DFT results

## HgCuAs in P4/nmm, No. 129
vdW-DF-C09 results
volume: 17.8 Å^3/atom